Calculated properties

At the ωB97M-V//ωB97X-D3(BJ) level, OH⁻ formation from gaseous TaCl2(OH) by electron-induced ion-pair dissociation, leaving TaCl2⁺ (remark: not checked against measurements; a ground state's spin is unsure; spin-contaminated) shows a thermochemical threshold energy at 0 K of 11.57 eV.

At the CCSD(T)//ωB97X-D3(BJ) level, the polar dissociation of an isolated SiH3(NSi2H6) molecule to SiH2(NSi2H6)⁺ and H⁻ by electron impact (remark: not checked against measurements) shows a thermochemical threshold energy at 0 K of 9.74 eV.